## WMoSSe3 [P2/m], sheet, 1 layer
optB88-vdW results
effective mass of electrons: 0.47 m_0

## Ni2Si4Zr3 [No. 12], (110) surface, slab thickness = 10.8 Å
DFT-PBEsol results
surface energy σ: 2.1 J/m2

## Ag7Al [No. 12]
DFT-PBEsol results
electronic density of states near the Fermi level (within about 0.4 eV): 0.285 states/eV per atom

## CN3Nb2Ti2 [No. 99]
optB86b-vdW results
electronic density of states near the Fermi level (within about 0.4 eV): 0.447 states/eV per atom

## GeMnY, (001)-oriented film, roughly 14 angstroms thick, using the ordered phase's crystallographic axes, outermost yttrium atoms replaced by lanthanum
LDA (VWN) results
computed energy band gap: 0.0 eV

## MoV5 [No. 164], neutral vanadium-on-Mo antisite defect, cell size N_atoms = 36
MS1 results
electronic density of states near the Fermi level (within about 0.4 eV): 1.446 states/eV per atom

## Fe3PtNi4 [Pmmm], neutral Fe vacancy (site 3 of 3), 32-atom cell
PBEsol+DMFT results
largest lasting magnetic moment of any d shell in the paramagnetic regime: 2.631 μ_B
maximum short-time (τ = 0) d-shell moment: 2.820 μ_B

## CdPbSe4Zn2 [No. 82], (100) surface, slab thickness = 12.2 Å
DFT-HSE06 results
remark: doubtful: the cells may differ in a second way, such as a distortion that only some of them made, so their differences needn't come from the stated change
computed energy band gap: 1.6 eV

## AsP [No. 166], 2D sheet, 1-layer slab
BEEF-vdW results
remark: doubtful
ionization energy: 5.9 eV

## NiSn5Y3 [No. 189], (10-10) surface, slab thickness = 6.6 Å
DFT-r2SCAN results
surface energy σ: 0.6 J/m2

## BaF4Mn [No. 36], Ni-on-Mn substitution, 1 out of 4
DFT-r2SCAN results
remark: not the ground state
net spin magnetisation per cell: 17 μ_B
maximum atom-resolved spin moment: 4.373 μ_B

## Hf2Rh3Y [No. 123]
DFT-PBEsol results
V/N: 18 Å³ per atom